Calculated properties

At the r2SCAN+D4 level, ZnCdO2 (P3m1) (remark: doubtful: the gap is so narrow that the bands may be crossed or inverted) shows a calculated minimum direct band gap of 0.037 eV.
At the PET-OMat-S (machine-learned potential) level, TiTaN2 (P-6) shows a ΔHf of -1.35 eV atom⁻¹.